an O vacancy with added H near the interface of amorphous HfO2 on amorphous InGa3Zn2O8, 0.2 Å into the amorphous HfO2 from interface 1 by HSE06 (remark: one site in one model; includes a wider rearrangement of the stack; a lower structure may be missing; the passivant doesn't stay bonded at the defect; its depth differs with its charge; not checked against measurements) => passivation reaction energy (negative if exothermic) exchanging atoms with H2 molecules (Fermi level at mid-gap of amorphous InGa3Zn2O8) -2.15 eV
neutral Si–N bond hydrolysis in Si(NH2)3–NHBH2 (SiBN cluster model) in water, microsolvated by 3 additional waters, in pure water, associative channel by B3LYP-D4/C-PCM (remark: this method missed its lab check; probably overstates the barrier, as another protonated group would leave first; ωB97M-V's Si-N barriers are far below those from measured etch rates) => Gibbs energy rise at 25 °C (between the two points that set ωB97M-V's barrier) 103.1 kJ/mol
dissociative electron attachment to gas-phase CoF2(NH2) forming NH2⁻ and CoF2 by PBE0-D3(BJ)//ωB97X-D3(BJ) (remark: not checked against measurements) => thermochemical threshold energy at 0 K 1.12 eV
the gas-phase addition VOCl3 + HCl → V(OH)Cl4 by ωB97M-V//ωB97X-D3(BJ) (remark: not checked against measurements) => activation enthalpy at 298 K (from separated reactants, singlet path) 121.2 kJ/mol
gas-phase ion-pair formation e⁻ + AlH(OSiMe3) → AlH⁺ + OSiMe3⁻ + e⁻ by CCSD(T)//ωB97X-D3(BJ) (remark: not checked against measurements) => thermochemical threshold energy at 0 K 9.57 eV
gaseous SnCl3(NC4H8)⁻, doublet, anion of: trichloro(pyrrolidino)tin by ωB97X-D3(BJ) => highest Hirshfeld spin population on one Cl atom 0.20, Hirshfeld spin population on the pyrrolidino ligand 0.05
an isolated pair of neutral Kr and Sb atoms, lowest electronic state found, the interaction energy over the bare nuclei's repulsion by scalar-relativistic r2SCAN (remark: not checked against measurements) => screening function (0.7 Å apart) 0.0246, screening function (0.8 Å apart) 0.0172, screening function (0.9 Å apart) 0.0120, screening function (1 Å apart) 0.00862, screening function (1.1 Å apart) 0.00635, screening function (1.2 Å apart) 0.00475
MoOCl4 on amorphous SiO2 with 4.1 OH/nm², adsorbed as the whole molecule, 0.69 per square nanometre by ωB97M-V//r2SCAN+rVV10 (remark: the same calculation in r2SCAN+rVV10 missed its lab check; one small patch, and a learned potential made the glass; the surface is metastable, as it has a lower form) => adsorption energy (negative if bound) -0.99 eV
a free-standing (111) film of 5 cation layers cut from polar orthorhombic (Pca21) ZrO2, polar axis c, with 2 H2O taken up on each face and 1 × (H⁺ taken off on the positive face and H⁺ added on the negative face) per 46 Å² cell by PBEsol on r2SCAN+rVV10 geometries (remark: not checked against measurements; sensitive to the arrangement of H) => vacuum level at the polarization's positive face minus that at its negative face -0.45 eV
polar orthorhombic (Pca21) ZrO2 with Pb on 3.12% of the cation sites and compensating vacancies on 1.56% of the O sites, stress-free, one quasi-random Zr31PbO63 cell, uniform polarization reversal with the polar and spacer layers swapping roles by r2SCAN+rVV10 (remark: not checked against measurements) => switching barrier 49.7 meV per formula unit, energy of the reversed state relative to the start, with the dopants left in place 26.1 meV per formula unit, spontaneous polarization (half the charge switched along c) 49.6 μC/cm²
amorphous InGaZnO4, Ga atom (bonded to 5 O; 2.88 Å from the defect) at interstitial H (charge -1; as H on metal; nearest metals Ga at 1.8 Å, In at 2.0 Å, Ga at 2.9 Å, In at 2.9 Å and In at 3.0 Å) by HSE06 on r2SCAN geometries (remark: such values missed their lab check; a learned potential made the glass; usually not the lowest form at this charge; the sign means little, as η is near 1) => quadrupole coupling C_Q of ⁷¹Ga 18.3 MHz
clean W(110), tricarbonyl(trimethylenemethane)ruthenium adsorbed, 1.13 nm² of surface per supercell by transition-state theory on rev-vdW-DF2//r2SCAN+rVV10 (remark: this method missed its lab check on desorption; the adsorbed molecule has a nearly broken bond) => Arrhenius activation energy of molecular desorption (250 °C) 5.48 eV, log10 of the rate constant of molecular desorption in s⁻¹ (150 °C) -44.6, log10 of the rate constant of molecular desorption in s⁻¹ (250 °C) -32.0, log10 of the rate constant of molecular desorption in s⁻¹ (350 °C) -23.6, log10 of the rate constant of molecular desorption in s⁻¹ (450 °C) -17.5
face-centered cubic Ir(110) with one adsorbed H atom in each surface cell, surface area per cell: 125 Å² by r2SCAN (remark: not checked against measurements) => fraction of reflected electrons that keep their in-plane wavevector 0.90, fraction of electrons reflected into another band 0.27
β-Si3N4(10-10) terminated with 4.5 NH2/nm² and 4.5 NH/nm², etch step (*N)2SiF2 + HF(g) + NH3(g) → (*N)SiF3 + *NH + NH3(g) (HF breaking the Si-N back bond, with NH3 as the proton's relay; once the site has reacted with 1 HF), periodic surface cell, 1.32 nm² in area by ωB97M-V//r2SCAN+rVV10 (remark: r2SCAN+rVV10 missed its lab check on barriers; a higher saddle may lie on the way; a lower path may exist; the saddle covers only part of the step) => activation barrier (from the adsorbed state) 1.13 eV, transition-state energy (relative to the separated reactants) -0.17 eV, reverse barrier (from the adsorbed products) 1.24 eV
vapor-phase RuI(CO) splitting into neutral RuI and CO fragments by PBE0-D3(BJ)//ωB97X-D3(BJ) (remark: not checked against measurements; a ground state's spin is unsure) => bond dissociation energy at 0 K 2.05 eV
alpha-Al2O3 (R-3c), Cr on Al's site, neutral, 3 unpaired electrons by PBEsol => on-site force constant of Cr (softest direction) 26.1 eV/Å², on-site force constant of Cr (intermediate direction) 28.4 eV/Å², on-site force constant of Cr (stiffest direction) 28.4 eV/Å²
reaction SiI* → I* + Si* on Ru/Si-terminated CsCl-type RuSi(110) by harmonic transition-state theory on rev-vdW-DF2 (remark: this method missed its lab check on barriers) => log10 of the forward rate constant in s⁻¹ (200 °C) 9.3, log10 of the forward rate constant in s⁻¹ (300 °C) 9.8, log10 of the forward rate constant in s⁻¹ (400 °C) 10.2, log10 of the backward rate constant in s⁻¹ (300 °C, per site at unit coverages) 8.7
bare Si(100) p(2×2) surface with tilted dimers, surface Si atom (bonded to 3 Si, and to F of the adsorbate; 0.3 Å below the adsorbate-free surface's top heavy atom; one of 2 alike) beside reacted XeF2 (split into Xe (with no bond to the surface) and 2 × F (on Si)), coverage 0.85 × 10¹⁴ cm⁻² by r2SCAN+rVV10 (remark: other products may be lower) => shortest bond length Si-Si 2.36 Å, longest bond length Si-Si 2.41 Å, bond length Si-F (to the adsorbate) 1.61 Å
Al3Nb (I4/mmm), D0_22 structure, 0.2 at.% excess Nb by r2SCAN + transition-state theory with r2SCAN vibrations (remark: this method missed its lab check on diffusion in compounds; leaves out a mechanism that could be faster; a lower path may exist) => Arrhenius activation energy at 300 °C of the net-transport (not tracer) diffusivity of Al (along c) 2.94 eV, log10 of the net-transport (not tracer) diffusivity of Al in cm²/s at 100 °C (along c) -41.2, log10 of the net-transport (not tracer) diffusivity of Al in cm²/s at 300 °C (along c) -27.4, log10 of the net-transport (not tracer) diffusivity of Al in cm²/s at 400 °C (along c) -23.5, prefactor of the net-transport (not tracer) diffusivity of Al (along c) 0.03 cm²/s, activation volume of the net-transport (not tracer) diffusivity of Al (along c) 0.96 atomic volumes
O-vacancy defect in amorphous Ga2O3, Δμ = 0 relative to ½O2, E_F = CBM, sample 5 with 180 atoms by DD-PBE0 (remark: a learned potential made the glass; not checked against measurements) => lowest formation energy plus long-range migration barrier (charge +2) 6.43 eV
conversion of the SiCl3OC(CH3)(CHC(CH3)(O)) adsorbate to acetylacetonate and SiCl3 adspecies at the Si-terminated (011) face of IrSi (Miller indices for a unit cell with b < a < c), acac: acetylacetonate by harmonic transition-state theory on r2SCAN+rVV10//rev-vdW-DF2 (remark: the same calculation in rev-vdW-DF2 missed its lab check on barriers) => log10 of the backward rate constant in s⁻¹ (300 °C, per site at unit coverages) -9.3, log10 of the reaction probability per collision from the gas (300 °C) 0.0
the reaction OH* → H* + O* on Si-terminated MnP-type RhSi(011) (axes b < a < c) by rev-vdW-DF2 (remark: this method missed its lab check) => activation barrier from the adsorbed reactant 1.52 eV
Si-O scission by F⁻ (aqueous, HSQ cluster model SiH2(OH)-OSiH3), with 3 extra explicit water molecules and 1 M etchant, via an associative route by ωB97M-V/SMD//B3LYP-D4 (remark: this method missed its lab check; rough, as its top isn't a saddle) => Gibbs energy barrier at 25 °C (largest rise from the reactants or any minimum reached first) 63.0 kJ/mol, log10 of the Eyring rate per bond in s⁻¹ (25 °C, 1 mol/L of etchant) 1.8, log10 of the second-order Eyring rate constant per bond in L mol⁻¹ s⁻¹ (25 °C, dilute limit) 1.8
bare Cu(111), Cl atom (bonded to Ga) of intact adsorbed GaCl, coverage 1.14 per nm² by RPBE ΔSCF on r2SCAN+rVV10 geometries (remark: its lab check passed, but had no case like this) => core-level Cl 2p3/2 binding energy (from the Fermi level, calibrated to one measured line) 198.61 eV
HF-mediated splitting of the Sn–O bond in the Sn(OH)3-OSi(OH)3 cluster model of tin silicate in aqueous media, 3 additional explicit water molecules, 1 M etchant, pathway in which the metal first binds the incoming group by ωB97M-V/SMD//B3LYP-D4 (remark: this method missed its lab check; includes the metal's uptake of water; the metal may hold too few waters; forms with a further bridge, which can be much lower, were left out) => electronic energy of the reactant complex relative to the separated reactants -119.3 kJ/mol, electronic energy of the first transition state relative to the separated reactants (Sn-F forms and 2 H transfers) -67.7 kJ/mol, electronic energy of the intermediate relative to the separated reactants (with the bond whole and a new group other than water on the metal) -117.5 kJ/mol, electronic energy of the second transition state relative to the separated reactants (Sn-O breaks) -96.5 kJ/mol, electronic energy of the product complex relative to the separated reactants -125.7 kJ/mol
one strontium atom on an unsupported 1T-SnS2 monolayer with two sulfur vacancies, one on each side, at the closest possible distance by HSE06+rVV10 on r2SCAN+rVV10 geometries (remark: not checked against measurements; may not be converged) => barrier to pass through the sheet from its deepest site 2.70 eV
ligand-exchange channel of the gas-phase HfF4 + SiH3N(CH3)2 reaction leading to Hf(N(CH3)2)F3 + SiH3F by PW6B95-D3(BJ)//ωB97X-D3(BJ) (remark: not checked against measurements) => reaction enthalpy at 298 K 21.6 kJ/mol
HfZrO4 (Pc), point defect Cr_Hf, ordered alloy, ground-state structure in each charge state by HSE06 (remark: not checked against measurements) => transition level above valence band (0/-1) 1.66 eV, pressure coefficient of the transition level's height above the valence band (0/-1) 11 meV/GPa, pressure coefficient of the transition level's depth below the conduction band (0/-1) 0 meV/GPa
4H-SiC (P63mc), point defect Cr_Si, 4H polytype, charge +1, spin 1/2, on the hexagonal site of Si, about C1 symmetry, nucleus: Si with 4 C at 1.88 to 1.91 Å, 3.1 Å from the atom with the most spin, mean of 3 alike by HSE06 => net spin on the atom (in its Voronoi cell) 0.005 electrons, net s spin on the atom (in its PAW sphere) 0.002 electrons, net p spin on the atom (in its PAW sphere) 0.003 electrons, net d spin on the atom (in its PAW sphere) -0.001 electrons
Mo (Im-3m), Ag in solid solution by RPBE on r2SCAN geometries (remark: the same calculation in r2SCAN missed its lab check on differences between solutes) => equilibrium activation energy of diffusion by vacancies, from its most stable site 3.48 eV
orthorhombic GeSe, point defect Sn_Se by r2SCAN+rVV10 with HSE06 band edges (remark: a charge may not be stable; such peaks were too low in GaN) => emission peak if radiative (hole capture at charge -1) 0.57 eV
an interstitial N2 molecule in amorphous In-Ga-Zn oxide (In:Ga:Zn = 5:1:6), at a site beside a void where it rests at charge 0 as an N2 molecule, with N bonded to Zn at 2.42 Å, and N bonded to Zn at 2.31 Å, Fermi level at the conduction band minimum, against N2 gas by r2SCAN (remark: a learned potential made the glass; not checked against measurements; without dispersion; one site in one model) => formation energy (charge 0) 1.20 eV